PBEsol+DMFT predicts that VSb4 [C2/c] has a largest long-lived d-shell local moment in the paramagnetic state of 1.393 Bohr magnetons, a maximum equal-time d-shell moment of 2.350 Bohr magnetons and a quasi-particle mass in units of the bare band mass of 2.633.
PBEsol+DMFT predicts that T′-La2CuO4 [I4/mmm] (+2% biaxial strain in the (001) plane, other dimensions held) (remark: doubtful: the run may have ended in a false, metastable or unconverged electronic or spin state) has a largest long-lived d-shell local moment in the paramagnetic state of 0.085 Bohr magnetons, a maximum equal-time d-shell moment of 0.646 Bohr magnetons and a quasi-particle mass in units of the bare band mass of 1.149.
PBEsol+DMFT predicts that Rh₃Sn [P6₃/mmc] has a largest long-lived d-shell local moment in the paramagnetic state of 0.085 Bohr magnetons, a maximum equal-time d-shell moment of 1.239 Bohr magnetons and a quasi-particle mass in units of the bare band mass of 1.178.
PBEsol+DMFT predicts that B2 CoFe [Pm-3m] (biaxially strained by -1.2% in the (110) plane) has a largest long-lived d-shell local moment in the paramagnetic state of 2.348 Bohr magnetons and a maximum equal-time d-shell moment of 2.639 Bohr magnetons.
PBEsol+DMFT predicts that D019 WCo₃ (biaxially strained by -1% in the (0001) plane) has a largest long-lived d-shell local moment in the paramagnetic state of 0.226 Bohr magnetons, a maximum equal-time d-shell moment of 1.455 Bohr magnetons and a quasi-particle mass in units of the bare band mass of 1.514.
PBEsol+DMFT predicts that RhAl3S6 [R-3] has a largest long-lived d-shell local moment in the paramagnetic state of 0.010 Bohr magnetons and a maximum equal-time d-shell moment of 1.153 Bohr magnetons.
PBEsol+DMFT predicts that Ta₂VN₃ [Cm] (keeping the Ta₂NbN₃ lattice) has a largest long-lived d-shell local moment in the paramagnetic state of 0.048 Bohr magnetons, a maximum equal-time d-shell moment of 1.681 Bohr magnetons and a quasi-particle mass in units of the bare band mass of 1.183.
PBEsol+DMFT gives Pd₃TeS₃Se₂ [Cm] (keeping the Pt₃TeS₃Se₂ lattice) a largest long-lived d-shell local moment in the paramagnetic state of 0.039 Bohr magnetons, a maximum equal-time d-shell moment of 0.982 Bohr magnetons and a quasi-particle mass in units of the bare band mass of 1.033.
PBEsol+DMFT predicts that Pd3In [Pm-3m] (-1% uniaxial strain along [001]) has a largest long-lived d-shell local moment in the paramagnetic state of 0.035 Bohr magnetons, a maximum equal-time d-shell moment of 0.677 Bohr magnetons and a quasi-particle mass in units of the bare band mass of 1.056.
PBEsol+DMFT predicts that LaMo₂B₂N [I4/mmm] has a largest long-lived d-shell local moment in the paramagnetic state of 0.077 Bohr magnetons, a maximum equal-time d-shell moment of 1.731 Bohr magnetons and a quasi-particle mass in units of the bare band mass of 1.075.
PBEsol+DMFT predicts that ScMn₂Si₂ [I4/mmm] has a largest long-lived d-shell local moment in the paramagnetic state of 1.719 Bohr magnetons and a maximum equal-time d-shell moment of 2.466 Bohr magnetons.
PBEsol+DMFT predicts that CaMo₂O₄ [I4₁/amd] (ε_[100] = +3.6%, uniaxial) has a largest long-lived d-shell local moment in the paramagnetic state of 1.733 Bohr magnetons and a maximum equal-time d-shell moment of 2.227 Bohr magnetons.
PBEsol+DMFT predicts that Y₂NiZnSi₂ [Pmm2] (at 10 GPa) has a largest long-lived d-shell local moment in the paramagnetic state of 0.027 Bohr magnetons, a maximum equal-time d-shell moment of 1.000 Bohr magnetons and a quasi-particle mass in units of the bare band mass of 1.057.
PBEsol+DMFT gives Ti4V2CN5 [P3m1] a largest long-lived d-shell local moment in the paramagnetic state of 0.195 Bohr magnetons, a maximum equal-time d-shell moment of 1.706 Bohr magnetons and a quasi-particle mass in units of the bare band mass of 1.231.
PBEsol+DMFT gives Ta₂RhAu [P4/mmm] a largest long-lived d-shell local moment in the paramagnetic state of 0.070 Bohr magnetons, a maximum equal-time d-shell moment of 1.239 Bohr magnetons and a quasi-particle mass in units of the bare band mass of 1.035.
PBEsol+DMFT gives LaNi₂P₂ [I4/mmm] (at 2.5 GPa) a largest long-lived d-shell local moment in the paramagnetic state of 0.034 Bohr magnetons, a maximum equal-time d-shell moment of 0.980 Bohr magnetons and a quasi-particle mass in units of the bare band mass of 1.173.
PBEsol+DMFT predicts that Ba2MnZn2Sb2O2 [I4/mmm] has a largest long-lived d-shell local moment in the paramagnetic state of 4.710 Bohr magnetons and a maximum equal-time d-shell moment of 4.738 Bohr magnetons.
PBEsol+DMFT gives FeIr3 [P4/mmm] a largest long-lived d-shell local moment in the paramagnetic state of 0.800 Bohr magnetons, a maximum equal-time d-shell moment of 2.037 Bohr magnetons and a quasi-particle mass in units of the bare band mass of 1.396.
PBEsol+DMFT predicts that LiNb₃O₈ [C2/c] has a largest long-lived d-shell local moment in the paramagnetic state of 0.000 Bohr magnetons and a maximum equal-time d-shell moment of 1.360 Bohr magnetons.
PBEsol+DMFT gives TiFe₂In [Fm-3m] a largest long-lived d-shell local moment in the paramagnetic state of 0.561 Bohr magnetons, a maximum equal-time d-shell moment of 1.829 Bohr magnetons and a quasi-particle mass in units of the bare band mass of 1.696.
PBEsol+DMFT gives NbNiGa [F-43m] a largest long-lived d-shell local moment in the paramagnetic state of 0.018 Bohr magnetons and a maximum equal-time d-shell moment of 1.748 Bohr magnetons.
PBEsol+DMFT gives TaCo₃ [Fmmm] a largest long-lived d-shell local moment in the paramagnetic state of 0.442 Bohr magnetons, a maximum equal-time d-shell moment of 1.492 Bohr magnetons and a quasi-particle mass in units of the bare band mass of 1.689.
PBEsol+DMFT predicts that OsPdP [F-43m] has a largest long-lived d-shell local moment in the paramagnetic state of 0.000 Bohr magnetons, a maximum equal-time d-shell moment of 0.811 Bohr magnetons and a quasi-particle mass in units of the bare band mass of 1.007.
PBEsol+DMFT gives FePt [P4/mmm] (keeping the TaPt lattice) a largest long-lived d-shell local moment in the paramagnetic state of 2.919 Bohr magnetons and a maximum equal-time d-shell moment of 3.046 Bohr magnetons.
PBEsol+DMFT predicts that Sr2Pd3O5 [Cmmm] has a largest long-lived d-shell local moment in the paramagnetic state of 0.051 Bohr magnetons, a maximum equal-time d-shell moment of 0.807 Bohr magnetons and a quasi-particle mass in units of the bare band mass of 1.130.
PBEsol+DMFT gives Nb₂S [P4/nmm] (ε_[110] = +3%, uniaxial) a largest long-lived d-shell local moment in the paramagnetic state of 0.104 Bohr magnetons, a maximum equal-time d-shell moment of 1.712 Bohr magnetons and a quasi-particle mass in units of the bare band mass of 1.116.
PBEsol+DMFT predicts that PdPtNi₂GeSi [P4mm] (ε_[110] = -2.4%, uniaxial) has a largest long-lived d-shell local moment in the paramagnetic state of 0.016 Bohr magnetons, a maximum equal-time d-shell moment of 0.957 Bohr magnetons and a quasi-particle mass in units of the bare band mass of 1.102.
PBEsol+DMFT predicts that Ti₂CoP [Amm2] has a largest long-lived d-shell local moment in the paramagnetic state of 0.228 Bohr magnetons, a maximum equal-time d-shell moment of 1.627 Bohr magnetons and a quasi-particle mass in units of the bare band mass of 1.272.
PBEsol+DMFT gives Sr₂RuRhGe₂ [P-4m2] a largest long-lived d-shell local moment in the paramagnetic state of 0.084 Bohr magnetons, a maximum equal-time d-shell moment of 1.426 Bohr magnetons and a quasi-particle mass in units of the bare band mass of 1.047.
PBEsol+DMFT gives NiTaO₄ [F222] (keeping the FeTaO₄ lattice) a largest long-lived d-shell local moment in the paramagnetic state of 1.038 Bohr magnetons, a maximum equal-time d-shell moment of 1.500 Bohr magnetons and a quasi-particle mass in units of the bare band mass of 3.645.
PBEsol+DMFT predicts that Ti₂MoGeSi₅ [C2] has a largest long-lived d-shell local moment in the paramagnetic state of 0.087 Bohr magnetons, a maximum equal-time d-shell moment of 1.712 Bohr magnetons and a quasi-particle mass in units of the bare band mass of 1.093.
PBEsol+DMFT gives Hf₃Co₄Zn [R-3m] a largest long-lived d-shell local moment in the paramagnetic state of 0.462 Bohr magnetons, a maximum equal-time d-shell moment of 1.472 Bohr magnetons and a quasi-particle mass in units of the bare band mass of 1.697.